{"compound": "α-cristobalite SiO2(101) with 4.9 single silanols per nm²", "system": "band of the Si-O stretch of OH bonded to Hf and Si (mixed with the torsion of OH bonded to Si; 2 modes per cell) at the reacting site before the step Hf-O-H* + SiH(NMe2)3 → Hf-O-SiH(NMe2)2* + HNMe2 (earlier: HfCl4 binds at O-H and loses Cl as HCl, then H2O replaces the grafted group's Cl with OH, releasing HCl (three times)), 1.6 nm² cell", "method": "rev-vdW-DF2", "average bond length for the stretching mode [Å]": 1.682}